{"formula": "reaction of GeH3-OH with H3PO4 in water that breaks the Ge-O bond", "case": "plus 3 explicit H2O, etchant conc. 1 M, proceeding associatively on a path other than the lowest found", "xc": "LC-ωPBE-D3(BJ)/SMD//B3LYP-D4", "remark": "this method missed its lab check; rough, as a constrained structure stands in for a saddle; a structure keeps a stray imaginary mode", "Gibbs energy barrier at 25 °C (largest rise from the reactants or any minimum reached first) [kJ/mol]": 52.8}
{"formula": "reaction IrH(PF3)4* + H* → Ir(PF3)4* + H2* on the Al/Ir-terminated IrAl(110) surface", "xc": "RPBE//rev-vdW-DF2", "remark": "only an estimate, as no saddle converged", "activation barrier from the separately adsorbed reactants [eV]": 2.72}
{"formula": "SiI adsorbed on Si-terminated hexagonal MoSi2(10-11)", "xc": "RPBE//rev-vdW-DF2", "remark": "the same calculation in rev-vdW-DF2 missed its lab check", "formation energy (against SiH4(g), HI(g) and H2(g)) [eV]": -1.27}
{"formula": "process 1/2 Ga2(NiPr2)2H4 (solid) → GaC6H16N (gas)", "case": "hypothetical C2/c molecular crystal with 2 formula units in the primitive cell, packing taken from the Al analog", "xc": "rev-vdW-DF2", "remark": "this method missed its lab check on differences between like compounds", "change in zero-point energy on sublimation [kJ/mol]": -7.2}
{"formula": "amorphous Al2O3 with a surface fluorine density of 7.2 nm⁻²", "case": "C atom (bonded to 3 H, and to Al of the surface) of intact adsorbed AlMe3, surface coverage 0.90 nm⁻²", "xc": "r2SCAN ΔSCF on r2SCAN+rVV10 geometries", "remark": "not checked against measurements; one small patch, and a learned potential made the glass; the surface is metastable, as it has a lower form; partly dissociated, with a bond stretched by over 18%; at best metastable, as a reacted form is lower; a bond of the surface opens", "core-level C 1s binding-energy shift (relative to C bonded to 3 H and Al in gaseous AlMe3) [eV]": 1.09, "initial-state part of the C 1s shift (relative to C bonded to 3 H and Al in gaseous AlMe3) [eV]": 2.10, "final-state (screening) part of the C 1s shift (relative to C bonded to 3 H and Al in gaseous AlMe3) [eV]": -1.01}
{"formula": "the gas-phase dissociative electron attachment e⁻ + SnH(OH)3 → SnH(OH)2 + OH⁻", "xc": "ωB97M-V//ωB97X-D3(BJ)", "remark": "not checked against measurements", "thermochemical threshold energy at 0 K [eV]": 2.19}
{"formula": "gas-phase reaction Cd(NMe2)2 → Cd(NMe2) + NMe2", "xc": "a collision-limit estimate on CCSD(T)//PBE0-D3(BJ)", "remark": "not checked against measurements; a large T1 diagnostic", "log10 of an upper bound on the high-pressure rate constant in s⁻¹ (200 °C)": -4.2, "log10 of an upper bound on the high-pressure rate constant in s⁻¹ (300 °C)": 0.0, "log10 of an upper bound on the high-pressure rate constant in s⁻¹ (400 °C)": 3.0}
{"formula": "Nb", "sg": "Im-3m", "case": "unsupported nanowire of diameter 0.75 nm with its axis along [111], made, 7-atom repeat unit", "xc": "RPBE on rescaled r2SCAN geometries", "largest atomic magnetic moment [μB]": 0.24, "lowest atomic magnetic moment (negative if opposed to the largest) [μB]": -0.07, "net sum of the atomic magnetic moments (per 7-atom cell) [μB]": 1.37}
{"formula": "aqueous-phase Si-C bond scission by acidic hydrolysis (H3O⁺) in the Si(CH2SiH3)2(OH)-CH2SiH3 cluster model of SiC or SiCO", "case": "3 extra explicit H2O, [etchant] = 1 M, dissociative mechanism", "xc": "ωB97M-V/C-PCM//B3LYP-D4", "remark": "this method missed its lab check; probably too high, as the hydronium must stay beside the bond", "Gibbs energy barrier at 25 °C (largest rise from the reactants or any minimum reached first) [kJ/mol]": 154.0, "log10 of the Eyring rate per bond in s⁻¹ (25 °C, 1 mol/L of etchant)": -14.2}
{"formula": "an isolated pair of neutral Zn and Bi atoms", "case": "lowest electronic state found, relative to the separate atoms", "xc": "scalar-relativistic PBE0", "remark": "not checked against measurements", "interaction energy (0.8 Å apart) [eV]": 545.9, "interaction energy (0.9 Å apart) [eV]": 337.4, "interaction energy (1 Å apart) [eV]": 210.3}
{"formula": "gas-phase reaction MoO2(acac)2 → MoO2(acac) + acac", "case": "acac: acetylacetonate", "xc": "ωB97M-V//PBE0-D3(BJ)", "remark": "not checked against measurements", "reaction enthalpy at 298 K [kJ/mol]": 296.3}
{"formula": "an adlayer of CHC on Si-terminated TiSi(210) (axes b < c < a)", "case": "0.97 nm² cell", "xc": "optB88-vdW//rev-vdW-DF2", "remark": "not checked against measurements; the surface itself rearranges; at best metastable in rev-vdW-DF2; lies above a mixture of thinner and denser layers in rev-vdW-DF2", "mean formation energy per adsorbate (8.2 per nm², against CH4(g) and H2(g)) [eV]": 3.34}
{"formula": "amorphous silicon oxycarbide with 9% C and no H (modelled as Si42C10O64)", "case": "one H2O molecule, at one cell's lowest site, centred 2.67 Å from the nearest atom of the undisturbed glass, closest contact H to O 1.94 Å, at rest", "xc": "r2SCAN+rVV10", "remark": "the glass is a bond-switching model; for the intact gas, which may also react with the glass", "harmonic wavenumber of the guest with the glass held still (highest mode) [cm-1]": 3800, "harmonic wavenumber of the guest with the glass held still (2nd highest mode) [cm-1]": 3670, "harmonic wavenumber of the guest with the glass held still (3rd highest mode) [cm-1]": 1580, "harmonic wavenumber of the guest with the glass held still (4th highest mode) [cm-1]": 550, "harmonic wavenumber of the guest with the glass held still (5th highest mode) [cm-1]": 430, "harmonic wavenumber of the guest with the glass held still (6th highest mode) [cm-1]": 330}
{"formula": "the aqueous cleavage of the Si-N bond of Si(NH2)2(OH)-NH2 (a cluster model of silicon nitride) by HF with H3O⁺", "case": "3 further explicit waters, etchant at 1 mol/L, its parts already together, associative path", "xc": "PBE0-D3(BJ)/SMD//B3LYP-D4", "remark": "this method missed its lab check", "Gibbs energy of the reactant complex relative to the separated reactants (25 °C) [kJ/mol]": -41.3, "Gibbs energy of the first transition state relative to the separated reactants (Si-F forms, 25 °C) [kJ/mol]": -22.6, "Gibbs energy of the intermediate relative to the separated reactants (adduct, 25 °C) [kJ/mol]": -122.8, "Gibbs energy of the second transition state relative to the separated reactants (Si-N breaks, 25 °C) [kJ/mol]": -72.4, "Gibbs energy of the product complex relative to the separated reactants (25 °C) [kJ/mol]": -172.4}
{"formula": "chromium-doped tetragonal Hf0.5Zr0.5O2 (space group P42/nmc) with Cr on 6.25% of its cation sites and compensating vacancies on 1.56% of its O sites", "case": "cell and ions relaxed to zero stress, single Hf15Zr15Cr2O63 SQS cell", "xc": "GGA-PBEsol", "remark": "not checked against measurements; the tetragonal cell is distorted, and is tetragonal only on average", "calculated band gap (counting any defect levels) [eV]": 1.1}
{"formula": "hydrogen-terminated silicon (100)-(2×1) with one hydrogen atom at each end of every dimer", "case": "band of the bend of SiH bonded to three Si (2 modes per cell) at the reacting site after the step Si-H* + MoO2Cl2 → Si-MoO2Cl* + HCl, computational cell 1.2 nm² in area", "xc": "rev-vdW-DF2", "remark": "not checked against measurements; the product may have lower forms", "infrared intensity (per cell, field normal to the surface) [km/mol]": 0.2}